First-principles data

La8Sb4AsSe3 [R-3m] / r²SCAN+rVV10 / V/N 31.5 Å3/atom
Sr2Rh2Br [P63/mmc] / r²SCAN+rVV10 / V/N 27.3 Å3/atom
RbCeMnS<sub>3</sub> [Cmcm] / r²SCAN+rVV10 / V/N 27.6 Å3/atom
potassium dinitramide [P2<sub>1</sub>/c] / DFT (r2SCAN) / V/N 13.4 Å3/atom